Calculated properties

Formula  Case  Theory  Remark  Result
reaction Ta((CH3)3CN)(N(CH3)2)2(NH)* → Ta((CH3)3CN)(N(CH3)2)2N* + H* on N-terminated ε-TaN(10-11)  -  harmonic transition-state theory on RPBE//rev-vdW-DF2  -  log10 of the forward rate constant in s⁻¹ (200 °C) -2.6; log10 of the forward rate constant in s⁻¹ (300 °C) -0.1; log10 of the forward rate constant in s⁻¹ (400 °C) 1.7; log10 of the backward rate constant in s⁻¹ (300 °C, per site at unit coverages) -9.1
MoSi2(10-11) surface reaction SiIN(CH3)2* → SiN(CH3)2* + I* (hexagonal crystal structure, Si-terminated slab)  -  harmonic transition-state theory on rev-vdW-DF2  this method missed its lab check on barriers; the surface itself rearranges; the saddle has no imaginary mode on a rigid slab  log10 of the backward rate constant in s⁻¹ (300 °C, per site at unit coverages) 4.1
formation of the BH2(NH3)⁺/H⁻ ion pair in electron collisions with free BH3(NH3) molecules  -  r2SCAN-D4//ωB97X-D3(BJ)  not checked against measurements  thermochemical threshold energy at 0 K 9.29 eV
Mg-doped wurtzite ZnO with Mg on 33.3% of cation sites  (0001) monodomain film, in-plane biaxial strain +3%, a single quasi-random Zn32Mg16O48 configuration  PBEsol  the same calculation in r2SCAN+rVV10 missed its lab check  piezoelectric constant d33,f of a clamped film (along its normal) 17.85 pm/V